Calculated properties

Within r2SCAN meta-GGA, substitutional sulfur on the nitrogen site in wurtzite AlN [P63mc] (charge +1) (remark: such values missed their lab check, which had only other elements) is found to have an initial-state contribution to the Al 2p XPS binding-energy shift from the pristine crystal, averaged over 3 atoms 2.2 Å from the defect centre of 0.72 eV, an Al 2p binding energy shift relative to defect-free bulk in the initial-state approximation (single atom 2.3 Å from the defect centre) of 0.80 eV and an Al 2p binding energy shift relative to defect-free bulk in the initial-state approximation (single atom 3.1 Å from the defect centre) of 0.67 eV.

Within r2SCAN meta-GGA, N on O's site next to interstitial H in α-Al2O3 [R-3c] (charge 0) (remark: such values missed their lab check, which had only other elements) is found to have an initial-state Al 2p ΔBE referenced to the defect-free host (1 atom, distance to defect center 1.9 Å, algebraic minimum over 2 nonequivalent sites at that distance) of -0.21 eV, an Al 2p BE shift vs. defect-free bulk in the initial-state approximation (single atom 1.9 Å from the defect centre, higher-valued of 2 environments at this distance) of -0.03 eV, an Al 2p binding energy shift relative to defect-free bulk in the initial-state approximation (single atom 2.0 Å from the defect centre) of -0.33 eV, an Al 2p binding energy shift relative to defect-free bulk in the initial-state approximation (single atom 2.3 Å from the defect centre) of -0.09 eV and an initial-state contribution to the Al 2p XPS binding-energy shift from the pristine crystal, averaged over 2 atoms 2.9 Å from the defect centre of 0.04 eV.